Computed values

| Crystal | Symmetry | System | Theory | Remark | Result |
|---|---|---|---|---|---|
| single gas-phase pair of neutral Ti and Ru atoms | - | lowest of the calculated electronic states | scalar-relativistic r2SCAN | - | energy separation of the two lowest-lying electronic configurations found at an internuclear distance of 1.2 Å 0.99 eV; energy separation of the two lowest-lying electronic configurations found at an internuclear distance of 1.3 Å 0.86 eV; energy separation of the two lowest-lying electronic configurations found at an internuclear distance of 1.4 Å 0.86 eV; energy separation of the two lowest-lying electronic configurations found at an internuclear distance of 1.5 Å 0.95 eV |
| Si(100)-(2×1):H with one H per dimer atom | - | reaction Si-H* + RuCpEt(CO)2 → Si-RuEt(CO)2* + CpH (RuCpEt(CO)2 = dicarbonyl(cyclopentadienyl)(ethyl)ruthenium), in-plane cell area 1.18 nm², pressure of the gas 10 Pa | transition-state theory on ωB97M-V//r2SCAN+rVV10 | r2SCAN+rVV10 missed its lab check on sticking probabilities | activation energy for reaction out of the adsorbed state from the Arrhenius equation at 250 °C 2.13 eV; log10 k_fwd (k_fwd in s⁻¹, adsorbed reactant) at 250 °C -7.3; log10 of the reverse rate constant in s⁻¹ at 250 °C 4.7; log10 of the reactive sticking coefficient at 250 °C -19.8 |
| TiN(111), with a full layer of O in the places of the next N, after adsorbing 19.4 Cl per nm² | - | removal of one surface atom as TiCl3(g), 0.93 nm² cell | rev-vdW-DF2//r2SCAN+rVV10 | not checked against measurements; a rebuilt layer, which a real surface needn't reach; an upper bound | removal energy at the easiest site found, with any ligands taken from the surface 3.69 eV |
| gas-phase dissociation BH(OEt)⁻ → B(OEt) + H⁻ | - | - | ωB97M-V//ωB97X-D3(BJ) | not checked against measurements | dissociation energy at 0 K 1.63 eV |
| aqueous-phase Si–O bond scission via O-attack of NH2OH on the SiO2 model cluster Si(OH)2F-OSiH3 | - | 3 extra explicit H2O, [etchant] = 1 M, associative pathway | PBE0-D3(BJ)/SMD//B3LYP-D4 | this method missed its lab check | G_rel of the product complex (25 °C, reference: infinitely separated reactants) 22.8 kJ/mol |
| reaction Cu(hfac)* → Cu* + hfac* on Al-terminated θ-CuAl2(001) | - | hfac: hexafluoroacetylacetonate | rev-vdW-DF2 | the surface itself rearranges; an earlier saddle may be higher | transition-state Cu–F bond length for the bond being broken 2.71 angstrom; rigid-slab imaginary frequency at the first-order saddle point, given as a positive number 37 1/cm; q_ads(TS), net Bader charge -4.61 e; ZPE(TS) − ZPE(reactant state) -0.03 eV |
| Pca2₁ Hf0.5Zr0.5O2 with 6.25% Y on cation sites, compensated by vacancies on 1.56% of O sites | - | single-domain (001) epitaxial film at -1% in-plane biaxial strain, single Hf15Zr15Y2O63 SQS, 1 ∥ long axis, 3 ∥ polarization defined relative to the fluorite phase | DFT (r2SCAN) | not checked against measurements | clamped-film piezoelectric coefficient d33,f along the film normal -2.45 pm/V |
| reaction Mo(CH3C(CH2)(CH3)N)((CH3)3CN)(N(CH3)2)2* → Mo((CH3)3CN)(N(CH3)2)2* + CH3C(CH2)(CH3)N* on Si-terminated tetragonal MoSi2(112) | - | - | rev-vdW-DF2 | this method puts whole depositions too far uphill; the surface itself rearranges | reaction energy at infinite separation of the adsorbed species -1.78 eV |
| gas-phase dissociation MoCl4(NMe2)⁻ → MoCl4 + NMe2⁻ | - | - | ωB97M-V//ωB97X-D3(BJ) | not checked against measurements | dissociation energy at 0 K 4.93 eV |
| amorphous HfO2 film surface with an areal OH density of 6.7/nm² | - | reaction Ru(tmm)(CO)3 → Ru(tmm)(CO)2* + CO (Ru(tmm)(CO)3 = tricarbonyl(trimethylenemethane)ruthenium) at a full inhibitor layer of acetic acid (bound by AcOH + OH* → C2H3O2* + H2O; 6.7 per nm²), simulation cell cross-section 1.19 nm² | HSE06-D3(BJ)//r2SCAN+rVV10 | not checked against measurements; a structure isn't fully relaxed; a surface atom is drawn up, over an unknown barrier; from a constrained structure, not a true saddle; one patch of a glass that a learned potential made; other bonds change too | ETS − E(separated reactants) 4.03 eV; ΔE‡ (from the adsorbed state) 4.68 eV; ΔE‡ shift of the TS level by the inhibitor (inhibited − uninhibited, best site on each) 3.32 eV |
| aqueous-phase reaction [Zr(OH)2(H2O)6]²⁺ + H2O2 → [Zr(O2)(H2O)6]²⁺ + 2 H2O | - | ligand, in any protonation state: peroxide | PBE0-D3(BJ)/SMD//B3LYP-D4 with no outer waters | not checked against measurements, and ωB97M-V/SMD's mean absolute error on binding constants is 8.1 log units | log Keq at 25 °C 6.6 |
| reaction 2 NH2* → NH3* + NH* on N-terminated ε-TaN(10-11) | - | - | r2SCAN+rVV10//rev-vdW-DF2 | the same calculation in rev-vdW-DF2 missed its lab check | transition-state energy relative to the separately adsorbed reactants 1.38 eV |
| AlFCl⁻ formation by electron attachment to gas-phase AlF2Cl with loss of a neutral fluorine atom | - | - | PBE0-D3(BJ)//ωB97X-D3(BJ) | not checked against measurements | reaction threshold energy from thermochemistry at 0 K 4.26 eV |
| a-GaZnO (Ga:Zn = 1:1) | - | Zn atom (bonded to 4 O; 2.67 Å from the defect) at interstitial H (charge -1; as a hydroxyl; nearest metals Ga at 2.4 Å, Zn at 2.4 Å, Zn at 2.7 Å, Zn at 3.1 Å and Zn at 3.2 Å) | HSE06 on r2SCAN geometries | such values missed their lab check; a learned potential made the glass; metals trap two of the electrons, and in HSE06 such forms are almost never as stable as charge +1; includes a lasting rearrangement of the glass | ⁶⁷Zn quadrupolar coupling constant C_Q -24.4 MHz |
| In,Ta-codoped polar orthorhombic Hf0.5Zr0.5O2 (Pca2₁) with 3.12% In and 3.12% Ta on the cation sites | - | no applied stress, one quasirandom Hf15Zr15InTaO64 supercell, single-domain homogeneous reversal, Pbcm-mediated, O crossing from one side of the cation planes to the other | r2SCAN+rVV10 | - | average anion displacement relative to the cations 0.694 angstrom; anion effective charge Z_eff averaged over its displacement -2.03 e |
| hexagonal Zr | #194 | 1/3[1-100](0001) slip, normal strain of +3% across the plane (positive = tensile), σ⊥ held at the resulting value and its work included | LDA on r2SCAN geometries | not checked against measurements | unstable stacking-fault energy, relaxed only along the normal 216 mJ/m²; generalized stacking fault energy (GSFE) at the end of the slip path, relaxed only normal to the fault plane 190 mJ/m² |
| a-In–Ga–Zn–O with cation ratio In:Ga:Zn = 4:1:1 | - | O atom (bonded to 1 In, 1 Ga and 2 Zn; 2.82 Å from the defect) at an O vacancy holding one H (charge -1; as H on metal; the missing O was bonded to 2 In, 1 Ga and 1 Zn; nearest metals Zn at 1.8 Å, In at 1.8 Å, Zn at 2.5 Å, In at 2.7 Å and In at 3.5 Å) | DFT (r2SCAN) | not checked against measurements; a learned potential made the glass; it may ionize in a larger cell; metals trap two of the electrons, and in HSE06 such forms are almost never as stable as charge +1; without the cell's charged background, about 0.2 eV higher per unit of positive charge; with the core hole its sign may differ | initial-state O 1s core-level shift (CLS) from the mean O binding energy in the defect-free film -0.16 eV; O 1s BE shift (initial state only, same atom, defective minus pristine) -0.04 eV |
| gas-phase reaction SiH2(CH3)2 → Si(CH3)2 + H2 | - | - | transition-state theory on ωB97M-V//PBE0-D3(BJ) with Lindemann falloff | this method missed its lab check on main-group rates | log10 of the first-order rate constant in s⁻¹ at 300 °C under 100 Pa of N2 -11.6 |
| a-GaZnO (Ga:Zn = 1:2) | - | Zn atom (bonded to 4 O; 3.41 Å from the defect) at an O vacancy (charge +2; the missing O was bonded to 4 Zn; nearest metals Zn at 2.1 Å, Zn at 2.4 Å, Zn at 2.5 Å, Zn at 2.9 Å and Ga at 3.0 Å) | HSE06 on r2SCAN geometries | such values missed their lab check; a learned potential made the glass; includes a lasting rearrangement of the glass | ⁶⁷Zn quadrupolar coupling constant C_Q 18.5 MHz |
| thermal ALD of Rh on Rh(211) using CpRh(butadiene) followed by HCOOH | - | doses: 10 Pa for 2 s then 100 Pa for 10 s, with 5 s purges | a mean-field microkinetic model on RPBE//rev-vdW-DF2 (worse than guessing on published processes) | this model missed its lab check; every site acts as a step edge in the model; the precursor already loosens a ligand as it lands; the model has no sink for the precursor's carbon, so any that stays limits growth; no growth of Rh, with solid C favoured; that may be false, as this functional puts deposition too far uphill | net Rh gain per ALD cycle at a substrate temperature of 100 °C 0.00 atoms/nm²; net Rh gain per ALD cycle at a substrate temperature of 200 °C 0.00 atoms/nm²; net Rh gain per ALD cycle at a substrate temperature of 300 °C 0.00 atoms/nm²; net Rh gain per ALD cycle at a substrate temperature of 400 °C 0.059 atoms/nm² |
| 0°-aligned MoSe2/MoSe2 bilayer (bottom layer AbA, top layer BcB) | - | under a normal load of 4 GPa, stacking sequence read from the bottom, uppercase = anion | rev-vdW-DF2 with spin-orbit coupling | not checked against measurements | VBM at Γ relative to the vacuum level above -5.086 eV; contribution of layer 1 from the bottom to the valence band maximum 46 %; contribution of layer 2 from the bottom to the valence band maximum 54 %; conduction-band minimum (CBM) located 0.56 of the way from Γ to K, measured from the upper-surface vacuum level -4.234 eV; fraction of the CBM state localized on layer 1 from the bottom 63 %; fraction of the CBM state localized on layer 2 from the bottom 37 % |
| atom of silicon replacing aluminum at the coincidence interface joining the (111) face of Al3Sc to the (0001) face of titanium | - | replacing aluminum 1.2 Å away from the interface, one solute atom every 0.87 nm², titanium strained -1.6% and -1.6% to fit a 1:4 ratio of surface cells at 0° rotation | DFT (r2SCAN) | not checked against measurements; an idealized interface, with no sites tried inside the Ti; a lower structure may exist; a lower, rearranged form isn't counted | E_seg vs. substitutional solute in bulk Al3Sc (E_seg < 0: segregation favored) -0.49 eV |
| single gas-phase pair of neutral F and Co atoms | - | lowest-energy state found, with respect to the isolated atoms | scalar-relativistic LDA | not checked against measurements | interaction energy at a separation of 1.5 Å -5.137 eV |
| monolayer of MoS2, then modified (added O: 0.7 per nm²) | - | recoil ejection of O from the surface, topmost O, bonded to 1 surface S atom, initial velocity along the outward normal, 1.40 nm² supercell, T = 0 K | PBEsol on r2SCAN geometries | not checked against measurements | energy to remove a neutral O atom to infinity without relaxation 4.05 eV |